DFT results

crystal, symmetry, system, method, remark, result
indium monoarsenide, "F-43m, No. 216", "Tl_In at the (111) intrinsic stacking fault, charge state 0", PBEsol on rescaled r2SCAN geometries (VASP), not checked against measurements, "segregation energy at the site closest to the fault plane (negative = bound) 0.011 eV; E_seg at the most stable site near the fault, negative for binding 0.001 eV"
indium mononitride, "P6₃mc, No. 186", "Zr substituting for In at the I1 intrinsic stacking fault on (0001), charge state +1", PBEsol on r2SCAN geometries, not checked against measurements, "dopant segregation energy at the site closest to the fault plane, taken from the side of the polar fault with the lower dopant energy, negative values meaning segregation is favored 0.048 eV; dopant segregation energy at the most favorable site near the fault, taken from the side of the polar fault with the lower dopant energy, negative values meaning segregation is favored 0.008 eV"
elemental ruthenium, "P6₃/mmc, No. 194", substitutional Pb on the Ru site at the maximum of the generalized stacking fault energy (GSFE) curve for 1/3[-12-10] slip on the (10-10) plane, PBEsol on r2SCAN geometries, not checked against measurements, segregation energy at the site closest to the fault plane (negative = bound) -0.969 eV
boron monoarsenide, "F-43m, No. 216", "As vacancy at the coherent (111) twin boundary, rotational twin, charge state +1", r2SCAN (VASP), not checked against measurements; uncertain by about 0.005 eV from the potential step across the fault, "dopant segregation energy at the site closest to the fault plane, taken from the side of the polar fault with the lower dopant energy, negative values meaning segregation is favored 0.077 eV; dopant segregation energy at the most favorable site near the fault, taken from the side of the polar fault with the lower dopant energy, negative values meaning segregation is favored 0.004 eV"